DFT results

GGA-PBEsol gives Ru2RhNi2Al5 (P4mm, No. 99) a density of states within about 0.4 eV of the Fermi level of 0.464 states/eV per atom.
vdW-DF2 predicts that a neutral vacant iridium site (Va(Ir)) in Hf3Ir2Au3 (P-62m, No. 189) (24-atom cell) has a density of states within about 0.4 eV of the Fermi level of 0.596 states/eV per atom.
GGA-PBEsol gives substitutional cadmium on the zinc site (Cd(Zn)) (8-fold site) in Pd4Zn2SnGe (P4/mmm, No. 123) (1 in 8) a density of states within about 0.4 eV of the Fermi level of 0.381 states/eV per atom.
r²SCAN predicts that substitutional cadmium on the magnesium site (Cd(Mg)) in MgHf2C (P63/mmc, No. 194) (1 in 8) has a density of states within about 0.4 eV of the Fermi level of 0.575 states/eV per atom.
r²SCAN predicts that NbMo3Se4Te4 (P3m1, No. 156) has a density of states within about 0.4 eV of the Fermi level of 0.310 states/eV per atom.
r²SCAN gives substitutional aluminum on the tin site (Al(Sn)) in Ti4CoSn (P4/mcc, No. 124) (1 in 4) a density of states within about 0.4 eV of the Fermi level of 1.226 states/eV per atom.
r2SCAN+D3(BJ)-ATM gives a neutral vacant tin site (Va(Sn)) in Pt9InSn2 (P4/mmm, No. 123) (24-atom cell) a density of states within about 0.4 eV of the Fermi level of 0.634 states/eV per atom.
optB86b-vdW gives Pb substituting for Al (8-fold site) in Rh3CoAl4 (P4/mmm) (1 in 16) a density of states within about 0.4 eV of the Fermi level of 0.405 states/eV per atom, a spin polarisation near the Fermi level of 6.16 % and a largest spin moment on one atom of 0.398 μB.
GGA-PBEsol predicts that substitutional tungsten on the molybdenum site (W(Mo)) in TiV2MoN4 (P3m1, No. 156) (1 in 4) has a density of states within about 0.4 eV of the Fermi level of 0.400 states/eV per atom.
BEEF-vdW gives substitutional copper on the nickel site (Cu(Ni)) in MnFe4Pt3Ni2 (C2/m, No. 12) (1 in 6) a density of states within about 0.4 eV of the Fermi level of 0.803 states/eV per atom, a spin polarisation near the Fermi level of -45.27 %, a net spin moment of the cell of 51.58 μB and a largest spin moment on one atom of 3.457 μB.
r²SCAN predicts that Sb substituting for Mg (11-fold site) in Mg9Si5 (P63/m) (1 in 18) has a density of states within about 0.4 eV of the Fermi level of 0.131 states/eV per atom.
r²SCAN gives a neutral vacant tungsten site (Va(W)) (site 2 of 2) in TaNbW2Co12 (Pmm2, No. 25) (32-atom cell) a density of states within about 0.4 eV of the Fermi level of 0.741 states/eV per atom, a spin polarisation near the Fermi level of -47.76 %, a net spin moment of the cell of 17.75 μB and a largest spin moment on one atom of 1.420 μB.
HSE gives LaCoAl (Pbcm, No. 57) a density of states within about 0.4 eV of the Fermi level of 0.452 states/eV per atom.
OFR2 gives neutral lithium at an interstitial site (Li(i)) in GaGe2Sb (I-42d, No. 122) (32-atom cell) a density of states within about 0.4 eV of the Fermi level of 0.207 states/eV per atom.
BEEF-vdW predicts that Zn substituting for Ag (site 3 of 3) in PdNi2Ag3In9 (P3m1) (1 in 9) has a density of states within about 0.4 eV of the Fermi level of 0.375 states/eV per atom.
TM gives substitutional bromine on the phosphorus site (Br(P)) (next to 3 Hf and 3 Zr) in HfZr3Sb2P2 (P3m1, No. 156) (1 in 8) a density of states within about 0.4 eV of the Fermi level of 0.295 states/eV per atom.
GGA-PBEsol predicts that a neutral Fe-on-Ti antisite in Ti2FeIr (P4/mmm) (32-atom cell) has a density of states within about 0.4 eV of the Fermi level of 0.720 states/eV per atom, a spin polarisation near the Fermi level of 22.43 %, a net spin moment of the cell of 7.468 μB and a largest spin moment on one atom of 2.660 μB.
r²SCAN predicts that MgIrCu2 (P4/mmm) has a density of states within about 0.4 eV of the Fermi level of 0.470 states/eV per atom.
HSE predicts that substitutional iridium on the platinum site (Ir(Pt)) in PtPd6Au (P4/mmm, No. 123) (1 in 4) has a density of states within about 0.4 eV of the Fermi level of 1.001 states/eV per atom.
HSE gives a neutral vacant germanium site (Va(Ge)) in Zr3GeN2 (P63/mmc, No. 194) (36-atom cell) a density of states within about 0.4 eV of the Fermi level of 0.306 states/eV per atom.
GGA-PBEsol predicts that a neutral vacant niobium site (Va(Nb)) (next to 1 Ge and 13 Nb) in Nb8Ge (Fmmm, No. 69) (36-atom cell) has a density of states within about 0.4 eV of the Fermi level of 1.007 states/eV per atom.
PBEsol+SOC gives substitutional germanium on the iron site (Ge(Fe)) (next to 8 Fe) in D03 Fe3Ga (16.7% Ge) a density of states within about 0.4 eV of the Fermi level of 0.945 states/eV per atom, a net spin moment of the cell of 2.649 μB, a largest spin moment on one atom of 2.279 μB and a largest orbital moment on one atom, in size of 0.052 μB.
r2SCAN+rVV10+SOC predicts that YRh2Zn3 (P6/mmm, No. 191) has a density of states within about 0.4 eV of the Fermi level of 0.580 states/eV per atom.
MS0 predicts that Rh2NiAl3 (P4/mmm, No. 123) has a density of states within about 0.4 eV of the Fermi level of 0.357 states/eV per atom.